When TiPtAl₂ [P4/mmm, #123] is calculated with DFT-LDA, the mean density of states in a window of roughly ±0.2 eV centred on EF is 0.388 states/eV per atom and the mean Fermi velocity ⟨vF⟩ is 3.923 10⁵ m/s.

When CsKUBr6 [F-43m] is calculated with LDA+U (remark: doubtful), the mean density of states in a window of roughly ±0.2 eV centred on EF is 0.909 states/eV per atom and the spin polarisation near the Fermi level is 100 %.